Calculated properties

PBEsol predicts that the (010) surface of Pd4Au3 (Immm) (5.9 Å film) has a specific surface energy of 1.71 J/m2.